When Rb₂LiTiCl₆ (rubidium lithium titanium chloride) (space group P3̄m1, trigonal) is calculated with MACE-MPA-0 (machine-learned potential), the elastic tensor component C44 is 2.19 GPa and the Poisson's ratio νH in the Hill approximation is 0.333.

When the Ir-Co-Ni compound IrCo₃Ni₂ (space group P3m1, trigonal) is calculated with PET-OMat-S (machine-learned potential), the elastic tensor component C44 is 81.22 GPa, the Poisson's ratio νH in the Hill approximation is 0.281, the longitudinal wave speed cL in a polycrystal is 5.360 km s⁻¹, the transverse acoustic velocity vT in polycrystalline form is 2.958 km s⁻¹ and the Debye temperature from elastic constants is 432.1 K.

When LaInSe₂ (lanthanum indium selenide) (space group R3̄m, rhombohedral) is calculated with DFT (PBEsol), the elastic tensor component C44 is 24.96 GPa, the Poisson's ratio νH in the Hill approximation is 0.281, the longitudinal wave speed cL in a polycrystal is 3.387 km s⁻¹, the transverse acoustic velocity vT in polycrystalline form is 1.869 km s⁻¹ and the Debye temperature from elastic constants is 198.9 K.

We ran DFT (r2SCAN) on Cs₂MgCrH₆ (cesium magnesium chromium hydride) (space group P3̄m1, trigonal) and found that its elastic tensor component C44 is 6.72 GPa, its maximum spin magnetic moment on a single atom is 1.590 Bohr magnetons, its Poisson's ratio νH in the Hill approximation is 0.256, its longitudinal wave speed cL in a polycrystal is 3.310 km s⁻¹, its transverse acoustic velocity vT in polycrystalline form is 1.896 km s⁻¹ and its Debye temperature from elastic constants is 241.2 K.

When the Y-Pd-Ag compound Y₃PdAg₂ (space group P4/mmm, tetragonal) is calculated with PET-MAD-S 1.6 (machine-learned potential), the elastic tensor component C44 is 28.97 GPa, the Poisson's ratio νH in the Hill approximation is 0.326, the longitudinal wave speed cL in a polycrystal is 3.886 km s⁻¹, the transverse acoustic velocity vT in polycrystalline form is 1.974 km s⁻¹ and the Debye temperature from elastic constants is 231.2 K.

We ran PET-OMat-S (machine-learned potential) on the Y-Ni-Zn compound Y₃Ni₂Zn (space group P4/mmm, tetragonal) and found that its elastic tensor component C44 is 28.96 GPa, its Poisson's ratio νH in the Hill approximation is 0.309, its longitudinal wave speed cL in a polycrystal is 4.380 km s⁻¹, its transverse acoustic velocity vT in polycrystalline form is 2.302 km s⁻¹ and its Debye temperature from elastic constants is 280.3 K.

When the Co-Ni-Cu compound Co₄NiCu (space group P3m1, trigonal) is calculated with MACE-MPA-0 (machine-learned potential), the elastic tensor component C44 is 64.93 GPa, the Poisson's ratio νH in the Hill approximation is 0.309, the longitudinal wave speed cL in a polycrystal is 5.769 km s⁻¹, the transverse acoustic velocity vT in polycrystalline form is 3.030 km s⁻¹ and the Debye temperature from elastic constants is 452.6 K.

When CdHg2ZnS4 (space group P3m1) is calculated with DFT (PBEsol), the elastic tensor component C44 is 16.30 GPa, the Poisson's ratio νH in the Hill approximation is 0.365, the longitudinal wave speed cL in a polycrystal is 3.760 km s⁻¹, the transverse acoustic velocity vT in polycrystalline form is 1.733 km s⁻¹ and the Debye temperature from elastic constants is 202.7 K.